Lead replacing aluminum (PbAl) in AlIn3S6 in R3 (1 in 4) was studied in r²SCAN, where its net μ_spin per cell equals 0.926 μB and its largest atomic spin magnetic moment equals 0.127 μB.